Computed values

[vdW-DF-C09] HfS2 (space group No. 194): energy relative to the octahedral (1T) structure = 216.7 meV/atom